Simulation summary

Crystal; Method; Remark; Dielectric layer mass density [g cm⁻³]; Insulator ε∞
amorphous Zr0.9Sn0.1O2 on GaN; DFT-r2SCAN; a learned potential made the glass; 5.40; 4.48
amorphous Sr0.7Zr0.3O1.3 on 4H-SiC; DFT-r2SCAN; a learned potential made the glass; 4.43; 3.36